Computed values

rev-vdW-DF2 run on rhombohedral In2ScAlAs4 in No. 160 finished: electron effective mass = 0.08 m_e
PBEsol run on HfSi2Ge3N8 in C2/m finished: electron effective mass = 0.27 m_e
LDA run on cubic CsCaIrH6 in No. 216 finished: electron effective mass = 0.98 m_e
optB88-vdW run on monoclinic Cd3Zn2SeSTe3 in No. 8 finished: electron effective mass = 0.07 m_e
HSE06 run on orthorhombic In3GaP3Sb in No. 25 finished: electron effective mass = 0.07 m_e
PBEsol+U run on Zn4STe3 in P3m1 finished: electron effective mass = 0.15 m_e
r²SCAN run on cubic Ba3GeO5 in No. 215 finished: electron effective mass = 0.41 m_e
r²SCAN run on triclinic CaMg3Ta2N6 in No. 1 finished: electron effective mass = 1.22 m_e
LDA run on monoclinic Pb5SnTe6 in No. 12 (remark: doubtful) finished: electron effective mass = 0.11 m_e
r²SCAN run on tetragonal ScAgS2 in No. 113 (remark: doubtful) finished: electron effective mass = 1.97 m_e
r²SCAN run on rhombohedral MgZn3SeTe3 in No. 160 finished: electron effective mass = 0.13 m_e
r²SCAN run on CsIrS2 in R3m finished: electron effective mass = 0.50 m_e
PBEsol run on trigonal ZrSiC2 in No. 156 (remark: doubtful) finished: electron effective mass = 0.24 m_e
mBEEF run on tetragonal KGaO2 in No. 122 finished: electron effective mass = 0.41 m_e
PBEsol run on rhombohedral In5AlP6 in No. 146 finished: electron effective mass = 0.08 m_e
PBEsol run on monoclinic BaPb2V6O18 in No. 5 (remark: doubtful) finished: electron effective mass = 3.35 m_e